Calculated properties

r2SCAN gives Ir migration by the vacancy mechanism in TiSi2 in Fddd (on Ti's site, paired with a vacancy of Ti, axes a < b < c) (remark: not checked against measurements) a solute-vacancy binding energy (positive if they attract) of 0.49 eV.